DFT results

Si2CGe [Cm], neutral C vacancy (site 1 of 3), 36-atom cell by LDA → mean density of states in a window of roughly ±0.4 eV centred on EF 0.140 states/eV per atom
Cu₂S [I4₁/amd], Cl_S, (001)-oriented, in-plane biaxial strain of +0.75%, 1 of 8 sites doped by PBEsol → mean density of states in a window of roughly ±0.4 eV centred on EF 0.137 states/eV per atom
Cs2Rb2Au7Sn2 [R3m] by LAK → mean density of states in a window of roughly ±0.4 eV centred on EF 0.243 states/eV per atom
Al₁₀MoW [P312], Mo_Al (q = 0) (site 2 of 5), 48-atom supercell by PBE → mean density of states in a window of roughly ±0.4 eV centred on EF 0.268 states/eV per atom
AuGaO₂ [P6₃/mmc], Zn_Ga, with 25% zinc by PW91 → mean density of states in a window of roughly ±0.4 eV centred on EF 0.255 states/eV per atom
Mo₃ReTe₈ [Pmm2], V_Mo (q = 0) (site 3 of 3), 24-atom supercell by optB88-vdW → mean density of states in a window of roughly ±0.4 eV centred on EF 0.500 states/eV per atom
C₃Hf₄N [Pm3̄m] by PBE → mean density of states in a window of roughly ±0.4 eV centred on EF 0.176 states/eV per atom, enthalpy of mixing ΔH_mix from the Fm3̄m end members HfN and HfC -58.02 meV/atom
NbSe₈Ta₃ [P6̄m2], Nb_Ta (q = 0) (site 1 of 2), 36-atom supercell by PBE+D3(BJ) → mean density of states in a window of roughly ±0.4 eV centred on EF 0.552 states/eV per atom
AgIr₃ [Pm3̄m] by PBEsol → mean density of states in a window of roughly ±0.4 eV centred on EF 1.495 states/eV per atom
Co₆NbTa [Fm3̄m] by LDA → mean density of states in a window of roughly ±0.4 eV centred on EF 1.095 states/eV per atom
MoRh [R-3m], neutral Rh-on-Mo antisite, under -1% of biaxial strain in the (0001) plane ({111} on the underlying cubic axes), 32-atom cell by WC → mean density of states in a window of roughly ±0.4 eV centred on EF 0.966 states/eV per atom
ZrNi5 [F-43m], neutral Zr vacancy, 24-atom cell by LDA (remark: doubtful) → mean density of states in a window of roughly ±0.4 eV centred on EF 1.361 states/eV per atom
Hf₃N₄Ti [Pm3̄m] by WC → mean density of states in a window of roughly ±0.4 eV centred on EF 0.366 states/eV per atom
BrNbP [P6̄m2], V_Nb (q = 0) (next to 6 Br), biaxially strained by -0.75% in the (0001) plane, cell of 24 atoms by PBE+D3(BJ) → mean density of states in a window of roughly ±0.4 eV centred on EF 0.607 states/eV per atom
GeSb₂Se₄ [R3̄m], Seᵢ (q = 0), 28-atom supercell by PBEsol → mean density of states in a window of roughly ±0.4 eV centred on EF 0.429 states/eV per atom
B₄CrMo [R3̄m], P_B (site 4 of 4), with 4.17% phosphorus by PBE → mean density of states in a window of roughly ±0.4 eV centred on EF 0.376 states/eV per atom
Zr2NbMoN4 [Pmm2], neutral Nb vacancy, 32-atom cell by r2SCAN → mean density of states in a window of roughly ±0.4 eV centred on EF 0.327 states/eV per atom
ScCu2 [I4/mmm], Ag substituting for Cu, 1 in 18 by revPBE → mean density of states in a window of roughly ±0.4 eV centred on EF 0.398 states/eV per atom
Hf2ZrSe4Te2 [C2/m] by LDA → mean density of states in a window of roughly ±0.4 eV centred on EF 0.187 states/eV per atom
Mo, Re_Mo, with 3.12% rhenium by WC → mean density of states in a window of roughly ±0.4 eV centred on EF 0.686 states/eV per atom
Al₂Ti [P2₁/m] by AM05 → mean density of states in a window of roughly ±0.4 eV centred on EF 0.680 states/eV per atom
GaBNSb [R3m], neutral H interstitial, 28-atom cell by LDA → mean density of states in a window of roughly ±0.4 eV centred on EF 0.124 states/eV per atom
L12 Cu₃Pt, Pb_Pt, with 25% lead by PBE → mean density of states in a window of roughly ±0.4 eV centred on EF 0.271 states/eV per atom
CaF2-type NiSi₂ by LDA → mean density of states in a window of roughly ±0.4 eV centred on EF 0.291 states/eV per atom